First-principles data

surface-fluorinated (-111)-oriented monoclinic HfO2 (fluorine areal density 18.3 nm⁻²), C atom (bonded to 2 C and F; one of 2 alike) of intact adsorbed hexafluorobutadiene, at a coverage of 0.76/nm²
functional: HSE06 ΔSCF on r2SCAN+rVV10 geometries
remark: its lab check passed, but had no case like this; the surface is metastable, as it has a lower form
core-level C 1s binding energy (from the vacuum level of the adsorbate-free surface, calibrated to one measured line): 293.76 eV